Compound, Case, Functional, Remark, Mean polar displacement of Ti along a [Å], Mean polar displacement of Ti along b [Å], Mean polar displacement of Ti along c [Å]
perovskite BaTiO3 with 6 Pb for Ba in 8 formula units, "one quasi-random cell, stress-free, space group P4mm, pseudocubic axes a ≤ b ≤ c", r²SCAN+rVV10, not checked against measurements; includes local shifts around the defects, 0.000, 0.000, 0.291